First-principles data

SrAuAs (P63/mmc)
functional: mBJ
theoretical band-gap energy: 0.00 eV